DFT results

non-crystalline InGaZnO<sub>4</sub> formed by cooling at 3 kelvin per picosecond, In atom (neighbours O at 2.04, 2.07, 2.11 and 2.11 Å; nearest metal Zn at 3.16 Å; 3.92 Å from the defect) at an O vacancy (charge +2; the missing O was bonded to 3 Ga; nearest metals Ga at 1.7 Å, Ga at 2.1 Å, Ga at 2.7 Å, Ga at 2.7 Å and In at 3.3 Å) / r2SCAN meta-GGA (remark: not checked against measurements; a learned potential made the glass; includes a lasting rearrangement of the glass; without the cell's charged background, about 0.2 eV higher per unit of positive charge; with the core hole its sign may differ) / initial-state In 1s binding-energy shift (relative to its element's mean in the defect-free film): 0.32 eV / initial-state In 1s binding-energy shift (relative to the same atom without the defect): -0.35 eV